o-ZrO2 (Pca2₁, polar) with 3.12% of O sites vacant and uncompensated, lattice-matched to the (001) plane of the polar phase at -2% biaxial strain, in its own lowest-energy orientation, Zr32O62 supercell by LDA (remark: not checked against measurements) -> min(apc, bpc, cpc) 4.917 Å, second-longest pseudocubic lattice parameter 5.108 Å, largest pseudocubic lattice parameter 5.225 Å
B4 zinc oxide, As_{Zn} center, M_tot = 1 μ_B at q = +2, M_tot = 0 μ_B at q = +1 by HSE06 (remark: one charge is never the lowest (negative U); one vibration describes it poorly; such values missed their lab check) -> Huang–Rhys S of the final charge state +2 after a vertical transition at the geometry of charge state +1 34, effective harmonic phonon energy of the q = +2 potential energy curve in the +2/+1 configuration coordinate diagram 39 meV, Huang–Rhys S of the final charge state +1 after a vertical transition at the geometry of charge state +2 42, effective harmonic phonon energy of the q = +1 potential energy curve in the +2/+1 configuration coordinate diagram 27 meV
pristine Al(100) after an uptake of 3.1 F atoms nm⁻², recoil ejection of AlF from the surface, single trajectory, recoil energy 8.665 eV, whole AlF group kicked along the outward surface normal, 3 Al–F bonds to the surface, group's Al atom 1.62 Å below the topmost atom, 1.27 nm² cell, 0 K by r2SCAN molecular dynamics -> potential energy gain after 8.83 fs 1.55 eV, potential energy gain after 20.6 fs 4.32 eV, potential energy gain after 35.71 fs 6.11 eV, potential energy gain after 182.38 fs 4.32 eV, potential energy gain after 199.02 fs 5.48 eV, potential energy gain after 335.87 fs 4.85 eV
Rh adatom on Zn-precovered Rh(111) (11.9 Zn/nm²), surface cell area 1.01 nm² by r2SCAN+rVV10//rev-vdW-DF2 (remark: the same calculation in rev-vdW-DF2 missed its lab check on clean surfaces; the slab's lower magnetic state isn't used) -> formation energy referenced to solid Rh 0.16 eV, change in adsorption energy relative to the clean surface (positive = weaker binding) -1.45 eV
zinc-blende gallium arsenide, Si_{i} center, defect charge of +2 by PBEsol (partly with r2SCAN force constants) + T-matrix (remark: not checked against measurements; the defect's scattering is probably a little low; a charged defect's resonance can depend on the cell's size; from a small supercell, whose images affect the defect strongly) -> frequency of the lowest phonon-scattering resonance, sharp or broad, determined from scattering phase shifts 3.1 THz
clean bixbyite Y2O3(111), reaction Y* + 3 CH3COOH(g) → Y vacancy holding 3 H + Y(CH3COO)3(g) at a top Y atom (originally bonded to 5 O), 1.94 nm² surface cell by RPBE//r2SCAN+rVV10 (remark: r2SCAN+rVV10 missed its lab check on which materials etch) -> energy change of the overall reaction per etched atom -1.10 eV
Si0.5Ge0.5(100) with OH and H coadsorbed at the Si and Ge sites, respectively, of every dimer, on alternate sides of the row, C atom (in C2H5; bonded to 3 H and C) of reacted ZnEt2 (split into C2H5Zn (on Ge and O) and C2H5 (on Si)), at a coverage of 0.82/nm² by PBEsol ΔSCF on r2SCAN+rVV10 geometries (remark: its lab check passed, but had no case like this; one random arrangement of the alloy; other products may be lower) -> BE(C 1s) relative to E_vac of the surface prior to adsorption (single-line experimental calibration) 289.02 eV
rutile TiO2 with 1 Be for Ti and 1 W for Ti in 16 formula units, lowest arrangement found, stress-free, space group P1, the ideal rutile cell's axes a ≤ b, single domain at 0 K and fixed strain by PBEsol (remark: the same calculation in r2SCAN+rVV10 missed its lab check; the rutile cell is partly reconstructed; the rutile cell can't hold a distortion that may lower it; the cell is polar, so this may be a frozen ferroelectric's response; undoped rutile TiO2 comes out much too soft) -> effective dielectric constant along the c axis over a ±1 MV/cm field range 178, electric polarisation induced by a 1 MV/cm field in the less polarisable sense of the c axis 14.93 μC/cm2, stored energy density U for a 1 MV/cm field in the less polarizable sense of the c axis 6.41 J/cm³, induced polarization P_ind at E = 1 MV/cm (along c, softer polarity) 16.38 μC/cm2, energy stored per unit volume at 1 MV/cm with the field along c in the more easily polarised sense 7.40 J/cm³